At the DFT (r2SCAN) level, the (001) surface of HfTe2 (Fd-3m) (8.4 Å film) shows a CBM depth below vacuum of 4.94 eV.
At the DFT (LDA) level, the (11-20) surface of Ga2Al3As5 (Cm) (6.0 Å film) shows a CBM depth below vacuum of 5.00 eV.
At the DFT-PBE level, the (100) surface of ordered Hf0.5Zr0.5O2 (Pmmn, orthorhombic) (5.3-Å-thick slab) shows a CBM depth below vacuum of 2.07 eV.
At the HSE06@PBE level, a sheet of ordered InSe0.5S0.5 (R3m, rhombohedral) (layer number N = 1) (remark: doubtful) shows a CBM depth below vacuum of 4.28 eV.
According to r2SCAN+D4, a sheet of tetradymite-type Sb2SeTe2 (R-3m) (3 layers) has a CBM depth below vacuum of 4.31 eV.
According to rev-vdW-DF2, a sheet of Sn2Ge2SSe3 (Pm, monoclinic) (2-layer stack) (remark: doubtful) has a CBM depth below vacuum of 3.48 eV.
At the DFT-PBE level, the (100) surface of ZrGeO4 (I-4m2) (3.9 Å film) shows a CBM depth below vacuum of 4.60 eV.
According to HSE06@PBE, the (100) surface of ordered PbS0.8Se0.2 (C2/m, monoclinic) (12.3-Å-thick slab) (remark: doubtful: the step to a band edge, which was taken from another method's bands, may not hold here) has a CBM depth below vacuum of 3.65 eV.
According to DFT (r2SCAN), the (11-20) surface of ordered Sn0.25Si0.75 (R3m, rhombohedral) (d_slab = 8.1 Å, hydrogen termination) has a CBM depth below vacuum of 3.44 eV.
According to DFT-PBEsol, the (010) surface of ordered Sn0.5Ge0.5O2 (P21/c, monoclinic) (9.4-Å-thick slab) has a CBM depth below vacuum of 6.52 eV.
When Si3N4 (amorphous) is measured, the electron affinity is 2.1 eV. At the HSE06@PBE level, the (0001) surface of β-Si3N4 (4.4-Å-thick slab) shows a CBM depth below vacuum of 4.07 eV.
According to optB88-vdW, a sheet of BiSbSeTe2 (P2/m, monoclinic) (layer number N = 1) has a CBM depth below vacuum of 4.54 eV.